With r²SCAN, we obtain for the (100) surface of Co3Pt in I4/mmm (5.4 Å film) an E$_{vac}$ − E$_F$ of 4.67 eV. With MS-PBEl, we obtain for the (010) surface of Ti$_3$Nb in Amm2, No. 38 (9.5 Å thick film) an E$_{vac}$ − E$_F$ of 3.18 eV. Calculations on the (10$\bar{1}$1) surface of MoPd$_4$ in R$\bar{3}$m, No. 166 (7.1 Å thick film) with PBEsol yield an E$_{vac}$ − E$_F$ of 4.92 eV. With r²SCAN, we obtain for the (100) surface of BaZn$_2$InSn in P4/nmm, No. 129 (9.3 Å thick film) an E$_{vac}$ − E$_F$ of 3.53 eV. With PBEsol, we obtain for the (111) surface of Ni$_8$N in Fm$\bar{3}$m, No. 225 (8.2 Å thick film) an E$_{vac}$ − E$_F$ of 5.35 eV. With r²SCAN, we obtain for a film, in (100) orientation, of MoFePtNi (thickness ≈ 7 Å, Mn substituted for the outermost Fe) (remark: doubtful) an E$_{vac}$ − E$_F$ of 4.51 eV. With BEEF-vdW, we obtain for the (11$\bar{2}$0) surface of Hf$_2$S in P6$_3$/mmc, No. 194 (10.0 Å thick film) an E$_{vac}$ − E$_F$ of 3.65 eV. With PBEsol, we obtain for the (100) surface of La$_2$Au$_2$Ga in P4/mbm, No. 127 (11.8 Å thick film) an E$_{vac}$ − E$_F$ of 3.00 eV. Calculations on the (100) surface of ScFeC$_2$ in P4/nmm, No. 129 (9.9 Å thick film) with PBEsol yield an E$_{vac}$ − E$_F$ of 3.96 eV. With r²SCAN+rVV10, we obtain for the (110) surface of TaPt in Pmma, No. 51 (9.5 Å thick film) an E$_{vac}$ − E$_F$ of 4.56 eV. Calculations on the (11$\bar{2}$0) surface of Rh$_3$Co$_4$ in R$\bar{3}$m, No. 166 (6.5 Å thick film) with GAM yield an E$_{vac}$ − E$_F$ of 4.24 eV. Calculations on the (010) surface of La$_2$PtCuGe$_4$ in Amm2, No. 38 (4.3 Å thick film) with r²SCAN yield an E$_{vac}$ − E$_F$ of 3.51 eV. Calculations on the (110) surface of WAs in I4$_1$md, No. 109 (7.1 Å thick film) with LDA yield an E$_{vac}$ − E$_F$ of 4.78 eV. With HISS, we obtain for the (11-20) surface of Ti6GaC in R-3 (7.7 Å film) an E$_{vac}$ − E$_F$ of 3.43 eV. With SOGGA, we obtain for the (10-10) surface of Ru2Ir2CuAl3 in R-3m (6.1 Å film) an E$_{vac}$ − E$_F$ of 4.68 eV. Calculations on the (010) surface of RbNbS$_3$ in Cmc2$_1$, No. 36 (12.1 Å thick film) with AM05 (remark: doubtful) yield an E$_{vac}$ − E$_F$ of 4.38 eV. With HISS, we obtain for a film, in (10$\bar{1}$1) orientation, of Ta$_5$Nb$_2$Ni$_6$ (thickness: approx. 8 Å, indexing: ordered cell, substitution: Mo for outermost Nb) an E$_{vac}$ − E$_F$ of 4.54 eV. With vdW-DF3-opt2, we obtain for a film, in (110) orientation, of MgSc$_3$In$_2$ (thickness ≈ 8 Å, Tl substituted for the outermost In) an E$_{vac}$ − E$_F$ of 4.14 eV. With HISS, we obtain for the (110) surface of Pd$_2$AuBi in Fm$\bar{3}$m, No. 225 (4.6 Å thick film) an E$_{vac}$ − E$_F$ of 4.50 eV. With PBEsol, we obtain for the (110) surface of ScPtAgIn in F$\bar{4}$3m, No. 216 (11.6 Å thick film) an E$_{vac}$ − E$_F$ of 4.17 eV. Calculations on the (111) surface of L12 PuPd$_3$ in Pm$\bar{3}$m, No. 221 (7.0 Å thick film) with r²SCAN yield an E$_{vac}$ − E$_F$ of 4.14 eV. With HSE06, we obtain for the (110) surface of Sc$_3$CuO in Cmcm, No. 63 (12.5 Å thick film) an E$_{vac}$ − E$_F$ of 3.14 eV. Calculations on the (010) surface of Zn$_2$SnAs$_3$ in Cc, No. 9 (6.1 Å thick film) with r²SCAN yield an E$_{vac}$ − E$_F$ of 5.61 eV. Calculations on a film, in (0001) orientation, of La$_2$Pt$_6$Zn (thickness: approx. 12 Å, indexing: ordered cell, substitution: Ni for outermost Pt) with vdW-DF-cx yield an E$_{vac}$ − E$_F$ of 4.24 eV. Calculations on the (100) surface of CoSi in Pnma, No. 62 (10.6 Å thick film) with HSE06 yield an E$_{vac}$ − E$_F$ of 5.07 eV. In experiments on CoSi (P213), the work function is 4.87 eV (polycrystal). With LDA, we obtain for a 2D sheet of V$_2$MoS$_6$ in C2/m, No. 12 (1 ML) an E$_{vac}$ − E$_F$ of 5.91 eV. Calculations on the (110) surface of Ba$_3$LaS$_4$ in P2/c, No. 13 (11.1 Å thick film) with vdW-DF2 yield an E$_{vac}$ − E$_F$ of 1.38 eV. With r²SCAN, we obtain for the (100) surface of Ag3Cu in P4/nmm (8.5 Å film) an E$_{vac}$ − E$_F$ of 4.23 eV. With vdW-DF2, we obtain for the (100) surface of Sc$_4$TiSb$_5$ in I4/mmm, No. 139 (8.1 Å thick film) an E$_{vac}$ − E$_F$ of 4.44 eV. Calculations on the (110) surface of WCrB$_2$ in I4$_1$md, No. 109 (5.3 Å thick film) with HISS yield an E$_{vac}$ − E$_F$ of 4.82 eV. With r²SCAN, we obtain for a film, in (10$\bar{1}$0) orientation, of GdPdSb (thickness ≈ 8 Å, Au substituted for the outermost Pd) an E$_{vac}$ − E$_F$ of 4.68 eV. Calculations on the (11-20) surface of Sn3P4 in R-3m (10.2 Å film) with r²SCAN+D3(BJ)-ATM yield an E$_{vac}$ − E$_F$ of 4.59 eV.